Task: estimate the a mean-field microkinetic model on rev-vdW-DF2 (worse than guessing on published processes) result for thermal atomic layer deposition of ruthenium on Ru(0001) from (ethylbenzene)(1,3-cyclohexadiene)ruthenium and then O₂ (doses: 10 Pa for 2 s then 100 Pa for 10 s, with 5 s purges, PhEt: ethylbenzene, chd: 1,3-cyclohexadiene) (remark: this model missed its lab check; the model has no sink for the precursor's carbon, so any that stays limits growth; rests on which adsorbates are assumed to crowd each other; the precursor may go on decomposing, so the real window may end far lower; the film may be impure).
Answer: lowest temperature of the ALD window (scanned from 50 to 400 °C) 300 °C

Task: estimate the a mean-field microkinetic model on optB88-vdW//rev-vdW-DF2 (worse than guessing on published processes) result for thermally driven ALD of rhodium on rhodium (111) with Rh(C5H7O2)3, O₂ and CH₃OH dosed in that order (doses: 10 Pa for 2 s then 100 Pa for 10 s then 100 Pa for 10 s, with 5 s purges, acac: acetylacetonate) (remark: this model missed its lab check; the model has no sink for the precursor's carbon, so any that stays limits growth).
Answer: lowest temperature of the ALD window (scanned from 50 to 400 °C) 200 °C